Simulation summary

1. amorphous hydrogenated silicon nitride (SiN:H) with 20 atomic percent hydrogen (simulation cell Si$_{44}$N$_{62}$H$_{26}$), reaction Si-H + H2 → Si-H + H2 of one molecule with one Si-H bond, one typical 1.45 Å Si–H bond, bonded neighbours: 1 H and 3 N for the target Si, 1 Si for the outgoing H: r²SCAN on r²SCAN+rVV10 geometries (remark: barely checked against measurements; the glass is a bond-switching model; probably about 0.2 eV too low, to judge by coupled cluster on molecules; a higher saddle may lie on the way) transition-state energy (relative to the free gas and the empty glass) 2.78 eV, activation barrier (from the molecule's lowest state beside the bond) 2.14 eV
2. a-Al$_2$O$_3$ with a surface OH coverage of 7.2 per nm², reaction [C5H7O2]* + AlMe2(OiPr) → Me* + [C5H7O2]AlMe(OiPr)* (AlMe2(OiPr) = isopropoxodimethylaluminium) at a full inhibitor layer of acetylacetone (enol) (bound by Hacac + OH* → C5H7O2* + H2O; 3.6 per nm²), less one molecule per cell,, surface cell area 1.11 nm²: optB88-vdW//r²SCAN+rVV10 (remark: not checked against measurements; a higher saddle may lie on the way; one patch of a glass that a learned potential made; the slab has a lower form) transition-state energy (relative to the separated reactants) -0.17 eV, activation barrier (from the adsorbed state) 1.27 eV
3. bare Mo(110) slab, reaction MoO2Cl2 → MoO2Cl* + Cl* at a full inhibitor layer of 1-hexyne (bound by BuCCH → C6H9* + ½ H2; 5.9 per nm²), surface cell area 1.54 nm²: r²SCAN+rVV10 (remark: not checked against measurements; the inhibitors move aside, over an unknown barrier; the top may be a constrained point on the way into the layer) transition-state energy (relative to the separated reactants) 1.77 eV
4. bare W(110) slab, reaction Ru(EtCp)(NC4H4) → C11H12NRu* + H* (by C-H scission; Ru(EtCp)(NC4H4) = (ethylcyclopentadienyl)(pyrrolyl)ruthenium), surface cell area 1.13 nm²: RPBE//r²SCAN+rVV10 (remark: r2SCAN+rVV10 missed its lab check on barriers) transition-state energy (relative to the separated reactants) -1.29 eV
5. a-SiO$_2$ with a surface OH coverage of 4.1 per nm², reaction O-[C5H13O2Si]* + HfCl4 → O-HfCl3* + [C5H13O2Si]Cl at a full inhibitor layer of trimethoxy(propyl)silane (bound by Si(nPr)(OMe)3 + H* → SiC5H13O2* + CH4O; 2.8 per nm²), surface cell area 1.45 nm²: r²SCAN+rVV10 (remark: not checked against measurements; one patch of a glass that a learned potential made; the slab has a lower form) transition-state energy (relative to the separated reactants) 1.79 eV, activation barrier (from the adsorbed state) 2.73 eV, reaction energy (from the separated reactants to the separated products) -0.13 eV
6. amorphous Si$_3$N$_4$ surface with 4.3 NH$_2$ nm⁻² and 4.3 NH nm⁻², reaction N-H* + Hf(NEtMe)4 → N-Hf(NEtMe)3* + HNEtMe (Hf(NEtMe)4 = tetrakis(ethylmethylamido)hafnium) at a full inhibitor layer of acetylacetone (enol) (bound by Hacac + NH2* → C5H7O2* + NH3; 3.4 per nm²), less one molecule per cell,, surface cell area 1.16 nm²: rev-vdW-DF2//r²SCAN+rVV10 (remark: not checked against measurements; from a constrained structure, not a true saddle; its edge-sharing tetrahedra may be unusually reactive; one patch of a glass that a learned potential made; the slab has a lower form) transition-state energy (relative to the separated reactants) 1.69 eV, shift of the transition-state energy by the inhibitor (inhibited less uninhibited surface, each at its best site) 2.27 eV
7. clean TiN(100) surface, reaction MoO2Br2 → MoO2Br* + Br* at a full inhibitor layer of acetylacetone (enol) (bound by Hacac → C5H7O2* + ½ H2; 3.4 per nm²), surface cell area 1.78 nm²: r²SCAN+rVV10 (remark: not checked against measurements; from a constrained structure, not a true saddle; its electronic state is in doubt) transition-state energy (relative to the separated reactants) -0.27 eV, shift of the transition-state energy by the inhibitor (inhibited less uninhibited surface, each at its best site) 3.93 eV
8. B- and P-doped silica glass with B:P:Si = 3:2:14 (simulated as Si$_{28}$B$_6$P$_4$O$_{75}$), reaction P-O + HF → P-F + H-O of one molecule with one P-O bond, attack on P with 4 O ligands, at one bond of length 1.56 Å selected for a low TS, leaving O attached to 1 P and 1 Si at 147° relative to the bond: r²SCAN+rVV10 (remark: barely checked against measurements; the glass is a bond-switching model; other bonds change too; probably about 0.2 eV too low, to judge by coupled cluster on molecules; the highest of 3 saddles; the H passes by way of another atom; a higher saddle may lie on the way) transition-state energy (relative to the free gas and the empty glass) 0.35 eV, activation barrier (from the molecule's lowest state beside the bond) 0.79 eV
9. a-HfO$_2$ with a surface OH coverage of 6.7 per nm², reaction O-[C6H11]* + Ru(EtCp)2 → O-Ru(EtCp)* + [C6H11]EtCp (Ru(EtCp)2 = bis(ethylcyclopentadienyl)ruthenium) at a full inhibitor layer of 3-hexyne (bound by hexyne + H* → C6H11*; 2.5 per nm²), surface cell area 1.19 nm²: optB88-vdW//r²SCAN+rVV10 (remark: not checked against measurements; an unconfirmed saddle; one patch of a glass that a learned potential made) transition-state energy (relative to the separated reactants) 2.56 eV, activation barrier (from the adsorbed state) 3.54 eV
10. OSG (SiCOH) with a Si-CH$_2$-Si to Si-O-Si ratio of 1:3 (Si$_{32}$C$_{16}$O$_{48}$H$_{32}$ cell), reaction Si-C + HCl → Si-Cl + H-C of one molecule with one Si-C bond, at one 1.9 Å Si–C linkage selected for a low-energy final state, target Si bonded to 1 O and 3 C, leaving C to 2 H and 2 Si, with Si–C–X angles of 108°, 109° and 117°: r²SCAN on r²SCAN+rVV10 geometries (remark: barely checked against measurements; the glass is a bond-switching model; probably about 0.2 eV too low, to judge by coupled cluster on molecules) transition-state energy (relative to the free gas and the empty glass) 2.32 eV, activation barrier (from the molecule's lowest state beside the bond) 2.29 eV
11. bare Ru(0001) slab, reaction Hf(NMe2)4 → C8H23HfN4* + H* (by C-H scission; Hf(NMe2)4 = tetrakis(dimethylamido)hafnium) at a full inhibitor layer of (dimethylamino)trimethylsilane (bound by SiMe3(NMe2) → SiC5H14N* + ½ H2; 1.9 per nm²), surface cell area 1.57 nm²: r²SCAN+rVV10 (remark: not checked against measurements; the inhibitors move aside, over an unknown barrier) transition-state energy (relative to the separated reactants) 0.25 eV, activation barrier (from the adsorbed state) 0.96 eV, shift of the transition-state energy by the inhibitor (inhibited less uninhibited surface, each at its best site) 3.82 eV, reaction energy (from the separated reactants to the adsorbed products) -0.49 eV
12. bare Cu(111) slab, reaction HfCpCl3 → HfCl3* + C5H5* (HfCpCl3 = trichloro(cyclopentadienyl)hafnium) at a full inhibitor layer of butanethiol (bound by BuSH → C4H9S* + ½ H2; 6.1 per nm²), surface cell area 1.48 nm²: rev-vdW-DF2//r²SCAN+rVV10 (remark: not checked against measurements; a surface atom is drawn up, over an unknown barrier; from a constrained structure, not a true saddle; its electronic state is in doubt) transition-state energy (relative to the separated reactants) 3.95 eV, activation barrier (from the adsorbed state) 4.30 eV, shift of the transition-state energy by the inhibitor (inhibited less uninhibited surface, each at its best site) 3.64 eV